Computed values

transition-state theory on optB88-vdW//r2SCAN+rVV10 run on Cu (111), bare, reaction [C4H9S]* + MoO2Cl2 → Cl* + [C4H9S]MoO2Cl at a full inhibitor layer of butanethiol (bound by BuSH → C4H9S* + ½ H2; 6.1 per nm²), at a gas pressure of 10 Pa, in a 1.48 nm² simulation cell (remark: not checked against measurements; a lower path may exist; from a constrained structure, not a true saddle; with estimated vibrations) finished: log10(r_net / s⁻¹) per site at 250 °C, competing reactions neglected = -17.4, log10(r_net / s⁻¹) per site at 400 °C, competing reactions neglected = -13.6, log10(r_net / s⁻¹) per site at 550 °C, competing reactions neglected = -11.2
PBEsol ΔSCF on r2SCAN+rVV10 geometries run on α-cristobalite SiO₂(101) with 4.9 Q³ silanols/nm², O atom (in C3H10HfNO2; bonded to H and Hf; accepting an H bond from O; one of 2 alike) of the adsorbed product of the step O-Hf(NEtMe)2(OH)* + H2O → O-Hf(NEtMe)(OH)2* + HNEtMe (earlier: Hf(NEtMe)4 binds at O-H and loses NEtMe as HNEtMe, then H2O replaces the grafted group's NEtMe with OH, releasing HNEtMe), at a coverage of 0.61/nm² (remark: its lab check passed, but had no case like this; the product may have lower forms) finished: binding energy E_b of the oxygen 1s level with respect to the vacuum level of the surface without adsorbates (calibrated to one measured line) = 537.68 eV, O 1s BE shift from the substrate signal = -0.26 eV
HSE06 on r2SCAN geometries run on melt-quenched amorphous InGaZnO₄ (quench rate 3 K/ps), H on metal at an O vacancy holding one H (charge +1) (remark: such values missed their lab check, which had only other elements; a learned potential made the glass; some sites include a lasting rearrangement of the glass) finished: size of the quadrupole coupling C_Q of ²H (mean over the 3 sites where it's bonded to 1 In and 1 Ga) = 0.079 MHz, size of the quadrupole coupling C_Q of ²H (mean over the 5 sites where it's bonded to 1 In and 1 Zn) = 0.049 MHz
ωB97M-V//r2SCAN+rVV10 run on hydroxylated α-Al2O3(0001), with 15.3 bridging OH per nm², reaction O-H* + SiMe3(NMe2) → O-SiMe3* + HNMe2 (first ligand exchange), 1.37 nm² cell (remark: r2SCAN+rVV10 missed its lab check on barriers; a higher saddle may lie on the way; a lower path may exist; includes a rearrangement after desorption; no saddle was found; the by-product is still bonded) finished: overall kinetic barrier for reaction and desorption (largest cumulative climb between any state and a later one) = 1.99 eV
r²SCAN run on InP (indium phosphide), interstitial hydrogen, in the q = -1 charge state finished: Q_In (Bader, single atom at r = 2.1 Å from the defect centre) = 0.90 e, Q_In (Bader, single atom at r = 2.4 Å from the defect centre) = 0.87 e, In Bader charge (mean of 2 atoms, 2.5 Å from defect centre) = 0.87 e, P Bader charge (mean of 3 atoms, 3.0 Å from defect centre) = -0.81 e, P Bader charge (mean of 3 atoms, 3.1 Å from defect centre) = -0.81 e, Q_P (Bader, single atom at r = 4.8 Å from the defect centre) = -0.81 e
DD-PBE0 on HSE06 geometries run on monoclinic HfO2 (P21/c), Ti on Hf's site next to interstitial H, charge 0, spin 1/2, about C1 symmetry, nucleus: Ti with 7 O at 2.08 to 2.20 Å and 1 H at 2.20 Å, part of the defect and with the most spin finished: local spin population from Voronoi analysis = 0.895 electrons
PBEsol on r2SCAN geometries run on cubic TaC (tantalum carbide) (Fm3̄m, No. 225), silicon diffusion via vacancies, substitutional on the Ta site, paired with V_Ta (remark: the same calculation in r2SCAN missed its lab check; a saddle isn't fully relaxed) finished: activation energy of diffusion at a fixed vacancy concentration = 4.62 eV
RPBE on rescaled r2SCAN geometries run on cubic Ir (iridium) (Fm3̄m, No. 225), free-standing [100] nanowire (d = 1 nm), 21 atoms/cell finished: N(E_F) = 0.890 states/(eV atom)
HSE06 + Boltzmann transport with a constant relaxation time run on orthorhombic SrZnSb₂ (Pnma, No. 62), crystal structure from r²SCAN, cell edges b, c, a in order of increasing length (remark: the same calculation in r2SCAN missed its lab check on Hall coefficients for a constant mean free path; without dispersion, so weakly bound layers or chains may lie too far apart; its Fermi surface is small, so slight doping could change this greatly) finished: ordinary R_H (B ∥ a, B → 0, 295 K) = 1260 ×10⁻¹⁰ m³/C, ordinary R_H (B ∥ b, B → 0, 295 K) = -255 ×10⁻¹⁰ m³/C, ordinary Hall resistivity per unit field ρ_H/B at 295 K for weak B along c (negative for electron-like conduction) = -96.4 ×10⁻¹⁰ m³/C, ordinary Hall effect (OHE) coefficient averaged over orientations at 295 K (weak field, negative for electrons) = 303 ×10⁻¹⁰ m³/C
RPBE on rescaled rev-vdW-DF2 geometries run on Ni-doped Rh(100) (one substitutional dopant, site 3.7 Å below the surface) (remark: the same calculation in rev-vdW-DF2 missed its lab check on pure metals) finished: ΔE_subst with ferromagnetic Ni(s) as source and Rh(s) as sink = 0.20 eV
r2SCAN+rVV10//rev-vdW-DF2 run on the reaction MoO2(CH3)Cl* → MoO2Cl* + CH3* on Mo(111) (remark: this method puts whole depositions too far uphill) finished: reaction energy for separately adsorbed reactants and products = -0.38 eV
scalar-relativistic CCSD(T) run on neutral Tc atom interacting with a neutral I atom in vacuum, head-on approach along the lowest potential curve found, at the stated c.m. energy (remark: not checked against measurements) finished: apsis of the collision at 1000 eV = 0.713 angstrom, apsis of the collision at 3000 eV = 0.513 angstrom
r2SCAN+rVV10 run on TiN(100) slab, initially bare, with F surface coverage of 2.8 atoms per square nanometre, 0.71 nm² surface cell finished: mean net atomic charge (Bader) of added F with 1 Ti neighbours = -0.67 e, r(F-Ti), average bond length for added F atoms bonded to 1 Ti = 1.794 angstrom
r2SCAN on r2SCAN+rVV10 geometries run on pristine RuAl(110), F atom (bonded to Al and Ru of the surface) of reacted SiF4 (split into F3Si (on Ru) and F (on Al and Ru)), at a coverage of 1.00/nm² (remark: other products may be lower) finished: ground-state Bader charge of F = -0.82 e, final-state partial charge on F from Bader analysis, including the charge of the core hole = -0.10 e, adsorbate Bader electron gain in the core-hole state (overstates charge transfer) = 0.34
r²SCAN run on Ga₂O₃ with an amorphous structure, O atom (bonded to 4 Ga; 2.47 Å from the defect) at interstitial H (charge -1; as H on metal; nearest metals Ga at 1.6 Å, Ga at 2.8 Å, Ga at 2.9 Å, Ga at 3.0 Å and Ga at 3.2 Å) (remark: not checked against measurements; a learned potential made the glass; usually not the lowest form at this charge; without the cell's charged background, about 0.2 eV higher per unit of positive charge; with the core hole its sign may differ) finished: initial-state chemical shift of the O 1s binding energy from its mean in the defect-free film = 0.17 eV, O 1s binding energy shift without final-state effects, relative to the same atom in the absence of the defect = -0.63 eV
rev-vdW-DF2 run on CH₃CHCH₂* → CH₃CHCH* + H* on the Si-terminated Mo₃Si(110) surface finished: C-H bond length in the transition state (breaking bond) = 1.42 angstrom, ν‡ (magnitude of the imaginary frequency, fixed slab) = 743 cm^-1, Bader charge on the adsorbate in the transition state (net) = -0.97 e, ΔE_ZPE‡ for the forward reaction = -0.13 eV
ωB97X-D3(BJ) run on gaseous SiF(NCO), name: fluoro(isocyanato)silicon finished: r(Si-F) = 1.609 angstrom, r(Si-N) = 1.735 angstrom, bond angle ∠(F–Si–N) = 99 deg
B2GP-PLYP-D3(BJ)//ωB97X-D3(BJ) run on reaction RhH₂Cl(g) → RhH₂(g) + Cl(g) (remark: not checked against measurements; a species has a lower, rearranged form) finished: bond strength (BDE, 0 K) = 3.15 eV
r²SCAN run on OsAl (Pm-3m), Cl migration by the interstitial mechanism, at the highest saddle for diffusion in three dimensions, Cl next to 3 Al and 2 Os finished: Bader charge on Cl = -1.06 e, QTAIM atomic basin volume of Cl = 14.3 Å3
CCSD(T)//ωB97X-D3(BJ) run on gas-phase reaction SiH₂I₂ + HCl → SiHClI₂ + H₂ (remark: the same calculation in ωB97M-V missed its lab check on activation energies; its basis overbinds saddles with such heavy atoms, so the barrier is probably too low) finished: activation enthalpy at 298 K relative to the separated reactants on the singlet surface = 164.6 kJ/mol
ωB97M-V//ωB97X-D3(BJ) run on gaseous WOCl3⁻, triplet, anion of: trichlorooxotungsten (remark: the singlet is spin-contaminated, so the true gap is probably about twice this) finished: singlet energy relative to the triplet (without ZPE) = 0.28 eV
optB88-vdW on rev-vdW-DF2 geometries run on TiO₂(101) (anatase, clean surface), ordered monolayer of the phosphonic acid C4H11O3P (R-PO(OH)2 → RPO3H* + H*, R = butyl, H* on a surface anion) (remark: not checked against measurements; a small difference, which magnifies errors; at one density or more, protons moved, so the layer isn't quite the equation's product) finished: differential reaction energy per molecule from 3.45 to 5.17 molecules/nm² (negative = favorable) = -1.9 eV
RPBE-D3//r2SCAN+rVV10 run on acetylacetone (enol) adsorbed on Si0.5Ge0.5(100), with OH on each dimer's Si and H on its Ge, on alternate sides of the row, intact molecule, surface coverage 0.82 nm^-2 (remark: not checked against measurements; one random arrangement of the alloy; at best metastable, as a reacted form is lower in r2SCAN+rVV10) finished: ΔE_ads (negative means binding) = -0.76 eV
B3LYP-D4/C-PCM run on second intermediate in the aqueous oxidation of the Si-H bond of SiH2F-H by H2O2, 3 further explicit waters, etchant at 1 mol/L, multistep oxidation; at this point: adduct finished: interatomic distance r(Si-H) for the bond to the departing group = 1.489 angstrom, length of the new Si-O bond = 1.945 angstrom, angle between the newly bound group and the leaving group at the reaction center = 81 deg
optB88-vdW//r2SCAN+rVV10 run on Co (0001), bare, reaction MoO2Cl2 → MoOCl2* + O* at a full inhibitor layer of aniline (bound by aniline → C6H6N* + ½ H2; 2.0 per nm²), less one molecule per cell,, 1.47 nm² supercell (remark: not checked against measurements; the inhibitors move aside, over an unknown barrier) finished: reaction energy to the adsorbed products, relative to the separated reactants = -2.10 eV
rev-vdW-DF2 run on CH3C(C)CH adsorbed on Ru(0001) (remark: this method missed its lab check) finished: formation energy relative to CH₄(g) and H₂(g) = 2.90 eV
r2SCAN+rVV10 run on wurtzite AlN with Li on 4.17% of the cation sites and V on 4.17% of the cation sites, stress-free, one quasi-random Al44Li2V2N48 cell, uniform polarization reversal through the layered hexagonal structure (remark: not checked against measurements) finished: barrier height for polarization switching = 167.9 meV per formula unit, energy offset of the reversed-polarization state from the starting state, without dopant migration = 5.0 meV per formula unit, switched charge density along c divided by two (P_s) = 133.8 μC cm⁻²
r²SCAN run on a-InGaZnO (In:Ga:Zn = 2:1:2), Zn atom (bonded to 4 O; 3.11 Å from the defect) at interstitial H (charge +1; as a hydroxyl; nearest metals In at 2.5 Å, Zn at 2.7 Å, In at 2.8 Å, Ga at 2.9 Å and In at 3.1 Å) (remark: not checked against measurements; a learned potential made the glass; without the cell's charged background, about 0.2 eV higher per unit of positive charge; with the core hole its sign may differ) finished: initial-state chemical shift of the Zn 1s binding energy from its mean in the defect-free film = 0.11 eV, Zn 1s binding energy shift without final-state effects, relative to the same atom in the absence of the defect = 0.08 eV
optB88-vdW//rev-vdW-DF2 run on reaction Al(CH3CH(CH2)CH3)(Cp)* → Al(CH3CH(CH2)CH3)* + (Cp)* on Al-terminated θ-CuAl2(001) (remark: this method puts whole depositions too far uphill; a bond is so stretched that an adsorbate may be little more than its pieces) finished: reaction energy for separately adsorbed reactants and products = -0.09 eV
ωB97M-V/SMD//B3LYP-D4 run on the aqueous cleavage of the Ti-N bond of Ti(OOH)(OH)2-NHTi(OH)3 (a cluster model of titanium nitride in peroxide) by HF with H3O⁺, 3 further explicit waters, etchant at 1 mol/L, its parts already together, a path on which the metal first binds the new group (remark: this method missed its lab check; the change with temperature is unreliable; rough, as its top isn't a saddle; the metal has fewer neighbors than in many solids, so may react far more easily than its film; the metal may hold too few waters; ωB97M-V's barriers on metals are below measured ones; forms with a further bridge, which can be much lower, were left out) finished: Gibbs free energy barrier at 80 °C (largest rise from the reactants or any preceding minimum) = 28.2 kJ/mol, log10 of the reaction rate per bond in 1/s from the Eyring equation at 80 °C with the preassociated etchant complex at 1 M = 8.7
binary-encounter-Bethe (BEB) theory on Hartree-Fock orbitals with an ωB97M-V threshold run on gaseous RhO, name: rhodium monoxide (remark: not checked against measurements; Hartree-Fock's electronic state may differ from DFT's) finished: total electron-impact ionization cross section at 70 eV = 7.31 Å², total electron-impact ionization cross section at 100 eV = 7.30 Å², total electron-impact ionization cross section at 200 eV = 6.14 Å², total electron-impact ionization cross section at 500 eV = 3.81 Å², total electron-impact ionization cross section at 1000 eV = 2.37 Å²
PBE0-D3(BJ)//ωB97X-D3(BJ) run on gas-phase dissociation TiMeF3 → TiMeF2 + F (remark: not checked against measurements) finished: bond strength (BDE, 0 K) = 5.90 eV